amorphous In2O3, In atom (bonded to 6 O; 3.72 Å from the defect) at an O vacancy holding one H (charge +1; as H on metal; the missing O was bonded to 4 In; nearest metals In at 1.9 Å, In at 2.2 Å, In at 2.3 Å, In at 2.5 Å and In at 3.7 Å) by r²SCAN (remark: such values missed their lab check, which had only other elements; a learned potential made the glass) → indium-115 quadrupolar coupling C_Q -130 MHz, quadrupolar asymmetry parameter ηQ 0.45